Calculations on the band of the Si-O stretch of OH bonded to Si (mixed with the motion of the slab's own bonds; 2 modes per cell) at the reacting site before the step O-HfBr3* + NH3 → O-HfBr2(NH2)* + HBr (earlier: HfBr4 binds at O-H and loses Br as HBr) on α-cristobalite SiO2(101) with 4.9 single silanols per nm² (1.6 nm² cell) with GGA-PBEsol yield a d_avg of the bonds involved in the stretching mode of 1.624 angstrom. Calculations on tetragonal (P42/nmc) HfO2 with Ca on 6.25% of the cation sites and Ta on 12.5% of the cation sites (stress-free, one quasi-random Hf26Ta4Ca2O64 cell) with GGA-PBEsol (remark: the same calculation in r2SCAN+rVV10 missed its lab check; the tetragonal cell is distorted, and is tetragonal only on average) yield a relative energy with respect to the ferroelectric Pca2_1 phase of 44.3 meV per formula unit. Calculations on a C atom (in C5MoO5; bonded to O and Mo; one of 5 alike) of reacted Mo(CO)6 (split into C5MoO5 (on O) and CO (on W)) on (110) surface of tungsten with a 2×1 superstructure of oxygen in threefold hollows at half-monolayer coverage (at a coverage of 0.88/nm²) with PBEsol ΔSCF on r2SCAN+rVV10 geometries (remark: not checked against measurements; other products may be lower) yield a C 1s core-level shift (work function of the adsorbate-free surface added) with respect to C bound to O and Mo in gaseous molybdenum hexacarbonyl of -2.14 eV. With HSE06 on r2SCAN geometries, we obtain for wurtzite CdS (P63mc) with an Br-for-S substitution level of 2.78%, 5.5×10²⁰ per cm³ (ordered neutral dopants, r2SCAN+rVV10 lattice parameters of the pristine host, spin-orbit coupling neglected) (remark: not checked against measurements) a ratio of free-electron concentration to dopant concentration of 1 and a computed Eg (undoped host) of 2.215 eV. With r2SCAN on HSE06 geometries, we obtain for Hf on Y's site next to a vacancy of Y in cubic Y2O3 [Ia-3] (charge -1, spin 1/2, on the Y site with 6 O at a mean 2.28 Å and the Y site with 6 O at a mean 2.28 Å, about C1 symmetry, nucleus: O with 3 Y at 2.14 to 2.21 Å, 3.18 Å from the atom with the most spin) (remark: this charge is never the stable one) an eQV_zz/h at the ¹⁷O nucleus of -1.88 MHz and a local spin population from Voronoi analysis of 0.043 electrons. With r2SCAN+rVV10, we obtain for a Si atom (bonded to H and 3 C) of intact adsorbed SiHMe3 on a-HfO2 (6.7 F/nm²) (at a coverage of 0.84/nm²) (remark: one small patch, and a learned potential made the glass; the surface is metastable, as it has a lower form) a d(Si–H) of 1.51 angstrom, a d(Si–C) of 1.86 angstrom and a Δz above the uppermost heavy atom of the adsorbate-free surface of -0.4 angstrom. With LAK on r2SCAN geometries, we obtain for rutile GeO2 (P42/mnm) with a 6.25% Ce fraction on the Ge sublattice (2.2×10²¹ cm⁻³) (supercell with periodic neutral dopants, lattice constants from r2SCAN for the undoped host, mmm site, no spin-orbit) (remark: not checked against measurements; another form is close in energy, and other methods may prefer it) a VBM shift upon doping, with host-core alignment of 0.015 eV, a fraction of spectral weight preserved at the valence band edge of 94 %, a proportion of the VBM wavefunction residing on Ce of 0.1 %, a ΔEC on doping (host-core aligned) of 0.382 eV, a retained spectral weight at the conduction band minimum (CBM) of 83 % and a Ce character at the bottom of the conduction band of 0.3 %. Calculations on S substituting for Si at the coincidence interface of B20 CoSi(001) with bcc Ta(110) (1.15 nm² of interface per solute atom, supercell with 6:15 surface cells, rotation angle 1°, in-plane strains in Ta of 2.7% and -3.2%) with RPBE (remark: the same calculation in r2SCAN missed its lab check; an idealized interface, with no sites tried inside the Ta; the interface was relaxed in a higher electronic state; the host has moments that may be an artifact; the conductor would break within itself first) yield a Rice-Wang change in work of separation per solute atom, solute on the Ta fracture surface (negative if embrittling) of -1.85 eV. Calculations on the Pt(CH2CHCH2)2/Pt(111) adsorption system with rev-vdW-DF2 yield a ΔZPVE on adsorption of 0 eV, a net QTAIM charge on the adsorbate of 0.24 e, a work function change upon adsorption at one adsorbate per 1.29 nm² of -1.14 eV and a highest harmonic vibrational frequency of the adsorbate of 3093 1/cm. With RPBE//r2SCAN+rVV10, we obtain for the reaction Sn* + 4 F* + NMe3(g) → Sn vacancy + SnF4(NMe3)(g) at a top Sn atom (originally bonded to 6 F) on (001) SnF4 (1.65 nm² supercell) (remark: not checked against measurements) an overall reaction energy per atom removed of 0.57 eV. With r²SCAN, we obtain for Ti2AlN(0001) [#194] (MAX-phase structure, 27.2 Å slab, relaxed in the 1×1 cell, cut between atomic planes 2.24 Å apart, with Ti outermost on one side and Al on the other, on the side cut with Al outermost, for the Ti atom 2.22 Å below the outermost atom) (remark: r2SCAN probably overstates the clean faces' magnetism) an out-of-plane displacement Δz from the bulk site (positive outward) of 0.00 angstrom, a lateral atomic relaxation from the bulk-truncated position of 0.00 angstrom, a Bader charge of 1.33 e, a closest Ti-N contact of 2.085 angstrom and an atomic magnetic moment of 0.00 μ_B. Calculations on MgZnO2 (Pmc2₁) with 3.12% H substitution for O (1.3×10²¹ cm⁻³) (ordered alloy, periodic array of neutral dopants, site beside 2 Mg and 2 Zn, at the undoped r2SCAN lattice, site symmetry m, no spin-orbit coupling) with LAK on r2SCAN geometries (remark: not checked against measurements; another form is close in energy, and other methods may prefer it) yield an EF relative to the CB edge (undoped host, rigid bands, equal number of added electrons) of 1.084 eV and a rigid-band density of states at the Fermi level of the undoped host at the same electron concentration of 2.3e+21 per eV per cm³.